NiO in Fm-3m, (100) surface, slab: large
functional: the study of adsorption in HSE06+D4 (starting from r2SCAN's structures)
HSE06-D4 adsorption energy of H₂O: -0.61 eV
HSE06-D4 adsorption energy of NH₃: -0.80 eV
adsorption energy of H₂O relative to that of NH₃ at the HSE06-D4 level: 0.19 eV

LaMoO4 in C2/c, (010) surface
functional: the study of adsorption in HSE06+D4 (starting from r2SCAN's structures)
HSE06-D4 adsorption energy of H₂O: -0.99 eV